| compound | theory | remark | vertical height of I above the outermost atomic layer of the monolayer, charge state 0 [angstrom] | Bader partial charge on the I atom, cell charge 0 [e] | total magnetic moment (spin only) in charge state -1 [μ_B] | distance from I to the nearest S atom, charge state q = -1 [angstrom] | vertical height of I above the outermost atomic layer of the monolayer, charge state -1 [angstrom] | Bader partial charge on the I atom, cell charge -1 [e] |
|---|---|---|---|---|---|---|---|---|
| I_ad on free-standing ML 2H-MoS2 | HSE06 | such sites, shapes and spins missed their lab check | 2.88 | -0.12 | 0.0 | 3.41 | 2.90 | -0.61 |